scheelite-type calcium selenate by DFT (PBEsol) (remark: doubtful; without LO-TO splitting) => maximum zone-center phonon frequency (no LO-TO splitting) 831 cm⁻¹
antimony monoiodide [P6_3/mmc] by DFT (PBEsol) => incompressibility 48 GPa
hexagonal cadmium monosulfide by GW (G₀W₀@PBE) => computed minimum vertical band gap 2.055 eV [expt.: band gap 2.42 eV (wurtzite, at Γ)]
Hg2S [Pn-3m] by DFT (PBEsol) (remark: doubtful) => density of states within about 0.2 eV of the Fermi energy 0.705 states/eV per atom